Simulation summary

1. Ge₄Se₃S (P1̄, #2), Ti at an interstitial site (Tiᵢ), alloy with ordered site occupancies: r²SCAN+rVV10 (remark: the spin is unsure; a lower state may be missing) local moment on the Ti atom (charge +3, in its PAW sphere) 0.82 μB, local moment on the Ti atom (charge +2, in its PAW sphere) 1.19 μB, local moment on the Ti atom (charge 0, in its PAW sphere) 1.13 μB, local moment on the Ti atom (charge -1, in its PAW sphere) 0.77 μB, local moment on the Ti atom (charge -2, in its PAW sphere) 1.21 μB